Crystal	Symmetry	Case	Theory	Remark	Result
Fe₆ErGe₆	P6/mmm	-	DFT-r2SCAN	-	compression modulus 130 GPa
Mg4ZnGa	P4/mmm	-	DFT-r2SCAN	-	volume per atom 19.6 Å³ per atom
ScHf3Al8	P3m1	-	DFT-r2SCAN	-	ε′(633 nm) 4.3; imaginary part of the dielectric function at 633 nm 26
Au₄PdTi	C2/m	-	DFT-r2SCAN	-	C46 -15.4 GPa
weberite-type TaLa₃O₇	Cmcm	-	DFT-r2SCAN	-	La 5d orbital occupancy per atom 1.1; La 5d-band center vs. VBM (occupied states) -2.11 eV; La 4f orbital occupancy per atom 0.2; La 4f-band center vs. VBM (occupied states) -1.07 eV; Ta 5d orbital occupancy per atom 2.3; Ta 5d-band center vs. VBM (occupied states) -3.39 eV
Na2UV2O6	C2/m	-	r²SCAN+U	-	conduction-band effective mass 2.50 mₑ
Rb2CeBr4Cl2	C2/m	-	r²SCAN+rVV10	-	E(VB) − E(VB−1) 0.17 eV
Cu₃Y₂Si	Fmmm	-	DFT-r2SCAN	-	ε′(633 nm) -11; imaginary part of the dielectric function at 633 nm 12
C₂H₆CdCl₂N₁₀	P2₁/c	-	r²SCAN+rVV10	-	electron effective mass at 12° from c* 3.4 mₑ; effective electron mass at 12° to the a direction 11 mₑ
FeNiNaF₆	P-31c	-	r²SCAN+U	-	C11 112 GPa; C12 52.1 GPa; C13 29.5 GPa; C33 44.7 GPa; C44 22.6 GPa; C15 3.8 GPa
SnCu₂La₂Ge	P-6m2	119Sn Mössbauer resonance	DFT-r2SCAN	-	Sn IS vs. CaSnO₃ or SnO₂ 1.70 mm/s; QS(Sn) 0.11 mm/s; V_zz at the Sn nucleus -1.38 ×10²¹ V/m²; EFG asymmetry (Sn) 0.00
MoNaP₂O₇	P2₁/c	-	r²SCAN+U	-	calculated E_g^dir 4.47 eV
Zr4MoAl3	P4/mmm	-	DFT-r2SCAN	-	ρ × λ (worst axis) 66.4 ×10⁻¹⁶ Ω m²
In₃Ag₃Sc₂	Pmmm	-	DFT-r2SCAN	-	reflectivity at 450 nm 44 %; reflectivity at 550 nm 48 %; reflectivity at 633 nm 53 %; reflectivity at 650 nm 54 %
Pd₄La₂Sb₃As	P-4m2	-	DFT-r2SCAN	-	optical absorption per unit volume of a small spherical particle in water between 400 and 700 nm 18 μm²/μm³; optical absorption per unit volume of a small spherical particle in water between 700 and 1350 nm 8.1 μm²/μm³
GaZnAg₂	Imm2	-	DFT-r2SCAN	metallic, and in good metals electrons carry most of the heat	ratio of bulk to shear moduli (K/G) 2.62; speed of longitudinal sound waves 4.03 km/s; transverse wave speed c_T 2.02 km/s; average sound speed v_avg 2.27 km/s; Debye temperature (Θ_D) 267 K; minimum lattice contribution to the thermal conductivity 0.70 W m⁻¹ K⁻¹